Computed values

Formula; Space group; Case; Theory; Result
1T-HfSe2; P-3m1, No. 164; [11-20]–[0001] shear strain: +4.5%; PBE+D3(BJ); "average nearest-neighbor distance 2.662 angstrom; minimum first-shell coordination distance d_min of Se 2.662 angstrom; longest Se–X distance (X = first-shell neighbor) 2.668 angstrom"
Sn2TiS6; -; two-dimensional (2D) nanosheet, under an in-plane biaxial strain of -0.75%; PBEsol; "average nearest-neighbor distance 2.485 angstrom; vertical distance between the top and bottom atoms 2.976 angstrom; minimum first-shell coordination distance d_min of Ti 2.437 angstrom; longest Ti–X distance (X = first-shell neighbor) 2.461 angstrom"
rhombohedral SnHfZnMgO6; R3, No. 146; ε = +2.4% along [0001], all other strain components zero; r²SCAN; "average nearest-neighbor distance 2.016 angstrom; minimum first-shell coordination distance d_min of Mg 2.041 angstrom; longest Mg–X distance (X = first-shell neighbor) 2.194 angstrom"
tetragonal NbTiZrN3; I4mm, No. 107; (001)-plane biaxial strain: +1%, cell clamped out of plane; PBE; "average nearest-neighbor distance 2.151 angstrom; minimum first-shell coordination distance d_min of Nb 2.134 angstrom; longest Nb–X distance (X = first-shell neighbor) 2.357 angstrom"
orthorhombic GeTeO4; Cmmm, No. 65; keeping the ZrTeO4 lattice; PBEsol; "average nearest-neighbor distance 2.059 angstrom; mean distance between the germanium site and the 6 closest atoms 2.038 angstrom"
cubic Pt2Th; Fd-3m, No. 227; keeping the ThIr2 lattice; r²SCAN; "average nearest-neighbor distance 2.870 angstrom; mean distance between the platinum site and the 6 closest atoms 2.713 angstrom"
PtCuSn2; P-3m1; +1.6% biaxial strain in the (0001) plane, other dimensions held; PBEsol; "average nearest-neighbor distance 2.675 angstrom; minimum first-shell coordination distance d_min of Cu 2.605 angstrom; longest Cu–X distance (X = first-shell neighbor) 2.753 angstrom"
Co3Pt2Pd; P4/mmm; +1.6% uniaxial strain along [110], other dimensions held; PBEsol; "average nearest-neighbor distance 2.615 angstrom; minimum first-shell coordination distance d_min of Co 2.613 angstrom; longest Co–X distance (X = first-shell neighbor) 2.671 angstrom"
Cr4ZnSiC2; P-6m2; +1.6% biaxial strain in the (0001) plane, other dimensions held; PBEsol; "average nearest-neighbor distance 2.113 angstrom; minimum first-shell coordination distance d_min of C 1.934 angstrom; longest C–X distance (X = first-shell neighbor) 1.988 angstrom"
Sn5Si11; Pm; on the lattice of Ge5Si11; r²SCAN; "average nearest-neighbor distance 2.329 angstrom; mean distance between the tin site and the 4 closest atoms 2.532 angstrom"
In4AlAs5; Cm; +3% uniaxial strain along [010], other dimensions held; PBEsol; "average nearest-neighbor distance 2.585 angstrom; minimum first-shell coordination distance d_min of In 2.642 angstrom; longest In–X distance (X = first-shell neighbor) 2.666 angstrom"
cubic CdSc; Pm-3m, No. 221; keeping the AuCd lattice; r²SCAN; "average nearest-neighbor distance 2.903 angstrom; mean distance between the scandium site and the 8 closest atoms 2.903 angstrom"
As2Sb2SeS3Te2; -; two-dimensional (2D) nanosheet; PBEsol; "average nearest-neighbor distance 2.551 angstrom; vertical distance between the top and bottom atoms 7.232 angstrom; unit-cell edge length a 7.838 angstrom; unit cell dimension b 13.54 angstrom; d_avg (As site to first-shell neighbours) 2.718 angstrom"
GaBiSeTe2; -; two-dimensional (2D) nanosheet; PBE; "average nearest-neighbor distance 2.637 angstrom; vertical distance between the top and bottom atoms 8.805 angstrom; unit-cell edge length a 4.290 angstrom; unit cell dimension b 7.009 angstrom; mean distance between the gallium site and the 6 closest atoms 3.023 angstrom"
WMoSe4; P-3m1; -1.5% uniaxial strain along [11-20], other dimensions held; PBE+D3(BJ); "average nearest-neighbor distance 2.524 angstrom; minimum first-shell coordination distance d_min of W 2.528 angstrom; longest W–X distance (X = first-shell neighbor) 2.537 angstrom"
PtS-type PtO; -; keeping the PdO lattice; r²SCAN; "average nearest-neighbor distance 2.034 angstrom; mean distance between the platinum site and the 4 closest atoms 2.034 angstrom"
hexagonal CdMgSe2; P63mc, No. 186; keeping the MgZnSe2 lattice; PBE; "average nearest-neighbor distance 2.520 angstrom; mean distance between the cadmium site and the 4 closest atoms 2.581 angstrom"
YOCl; -; two-dimensional (2D) nanosheet, keeping the BiOCl lattice; PBEsol; "average nearest-neighbor distance 2.505 angstrom; vertical distance between the top and bottom atoms 5.118 angstrom; mean distance between the yttrium site and the 4 closest atoms 2.218 angstrom"
trigonal Al2Nb3Ti3C4; P-3m1, No. 164; (10-10)-plane biaxial strain: +3%, cell clamped out of plane; PBE; "average nearest-neighbor distance 2.290 angstrom; minimum first-shell coordination distance d_min of Nb 2.172 angstrom; longest Nb–X distance (X = first-shell neighbor) 2.273 angstrom"
tetragonal TiSrO3; -; [110]–[001] shear strain: +4.5%; PBEsol; "average nearest-neighbor distance 2.083 angstrom; minimum first-shell coordination distance d_min of Sr 2.602 angstrom; longest Sr–X distance (X = first-shell neighbor) 3.033 angstrom"
rhombohedral AlAg; R-3m, No. 166; keeping the InAl lattice; PBEsol; "average nearest-neighbor distance 3.054 angstrom; mean distance between the silver site and the 12 closest atoms 3.108 angstrom"
hexagonal WSe2; P63/mmc, No. 194; keeping the WS2 lattice; rVV10; "average nearest-neighbor distance 2.534 angstrom; mean distance between the selenium site and the 3 closest atoms 2.534 angstrom"
rhombohedral NbTaC2; R-3m, No. 166; (0001)-plane biaxial strain: +3.6%, cell clamped out of plane; PBEsol; "average nearest-neighbor distance 2.271 angstrom; minimum first-shell coordination distance d_min of Nb 2.288 angstrom; longest Nb–X distance (X = first-shell neighbor) 2.288 angstrom"
tetragonal Rb5Cl4I; P4/mmm, No. 123; keeping the Cs5Cl4I lattice; PBE; "average nearest-neighbor distance 3.519 angstrom; d_avg (Rb site to first-shell neighbours) 3.663 angstrom"
orthorhombic Ni2Pd; Immm, No. 71; ε = +1.5% along [001], all other strain components zero; PBE; "average nearest-neighbor distance 2.560 angstrom; minimum first-shell coordination distance d_min of Pd 2.618 angstrom; longest Pd–X distance (X = first-shell neighbor) 2.652 angstrom"
tetragonal MnTl2GeTe4; I-42m, No. 121; (001)-plane biaxial strain: +2.4%, cell clamped out of plane; PBEsol; "average nearest-neighbor distance 2.830 angstrom; minimum first-shell coordination distance d_min of Mn 2.707 angstrom; longest Mn–X distance (X = first-shell neighbor) 2.707 angstrom"
monoclinic Pd5PtGe2Si; Pm, No. 6; ε = +2% along [100], all other strain components zero; PBE; "average nearest-neighbor distance 2.508 angstrom; minimum first-shell coordination distance d_min of Si 2.515 angstrom; longest Si–X distance (X = first-shell neighbor) 2.603 angstrom"
tetragonal Ga2AsSb; P-4m2, No. 115; keeping the In2AsSb lattice; PBEsol; "average nearest-neighbor distance 2.703 angstrom; mean distance between the gallium site and the 4 closest atoms 2.730 angstrom"
Sn3GeSi3; Cm; +1.5% shear strain between [001] and [010]; r²SCAN; "average nearest-neighbor distance 2.477 angstrom; minimum first-shell coordination distance d_min of Sn 2.576 angstrom; longest Sn–X distance (X = first-shell neighbor) 2.828 angstrom"
GeSiO4; P21; on the lattice of SnSiO4; PBEsol; "average nearest-neighbor distance 1.644 angstrom; mean distance between the germanium site and the 4 closest atoms 1.741 angstrom"
cubic ZnNi4Zr; F-43m, No. 216; (110)-plane biaxial strain: +1.6%, cell clamped out of plane; PBEsol; "average nearest-neighbor distance 2.501 angstrom; minimum first-shell coordination distance d_min of Ni 2.347 angstrom; longest Ni–X distance (X = first-shell neighbor) 2.420 angstrom"
monoclinic ReCsN2F2; C2/c, No. 15; ε = +2% along [100], all other strain components zero; PBEsol; "average nearest-neighbor distance 2.019 angstrom; minimum first-shell coordination distance d_min of N 1.744 angstrom; longest N–X distance (X = first-shell neighbor) 1.744 angstrom"